Simulation summary

crystal; space group; theory; result
In4AlP3As2; Imm2, orthorhombic; MACE-MPA-0 (machine-learned potential); "shear modulus (Hill average) 27.89 GPa; Young's modulus (Hill average) 73.42 GPa; Poisson's ratio (Hill average) 0.316; Vickers hardness (empirical estimate) 4.211 GPa; longitudinal speed of sound in a polycrystal 4.757 km/s; transverse speed of sound in a polycrystal 2.466 km/s"
Co2GaGe; Fm-3m; SevenNet-0 (machine-learned potential); "shear modulus (Hill average) 42.36 GPa; Young's modulus (Hill average) 118.5 GPa; elastic constant C11 234.0 GPa; elastic constant C12 175.3 GPa; elastic constant C44 54.20 GPa; Poisson's ratio (Hill average) 0.399"
V6WO12; R-3; PET-OMat-S (machine-learned potential); "shear modulus (Hill average) 75.23 GPa; Young's modulus (Hill average) 198.2 GPa; elastic constant C11 278.6 GPa; elastic constant C12 147.5 GPa; elastic constant C13 112.5 GPa; elastic constant C33 324.0 GPa"
Pt2Pd2Ni5; C2/m, monoclinic; PET-OMat-S (machine-learned potential); "shear modulus (Hill average) 72.32 GPa; Young's modulus (Hill average) 193.2 GPa; Poisson's ratio (Hill average) 0.336; longitudinal speed of sound in a polycrystal 4.794 km/s; transverse speed of sound in a polycrystal 2.383 km/s; elastic Debye temperature 338.7 K"
Mo3PbO8; Immm; SevenNet-l3i5 (machine-learned potential); "shear modulus (Hill average) 54.26 GPa; Young's modulus (Hill average) 139.7 GPa; highest zone-centre vibration of the computed cell 615.2 cm⁻¹; Poisson's ratio (Hill average) 0.287; longitudinal speed of sound in a polycrystal 5.255 km/s; transverse speed of sound in a polycrystal 2.872 km/s"
Co7Pd4Ni5; Pmm2, orthorhombic; PET-OMat-S (machine-learned potential); "shear modulus (Hill average) 70.36 GPa; Young's modulus (Hill average) 185.1 GPa; Poisson's ratio (Hill average) 0.316"
CaYAgAl; F-43m, cubic; PET-OMat-S (machine-learned potential); "shear modulus (Hill average) 24.97 GPa; Young's modulus (Hill average) 64.43 GPa; elastic constant C11 67.87 GPa; elastic constant C12 42.89 GPa; elastic constant C44 39.58 GPa; Poisson's ratio (Hill average) 0.290"
AlGa3P2Sb2; Pm; r²SCAN; "shear modulus (Hill average) 42.24 GPa; Young's modulus (Hill average) 105.0 GPa; energy of mixing from Ga2PSb and Al2PSb in the Pmn21 structure -14.11 meV/atom; Poisson's ratio (Hill average) 0.243; Vickers hardness (empirical estimate) 6.379 GPa; longitudinal speed of sound in a polycrystal 5.182 km/s"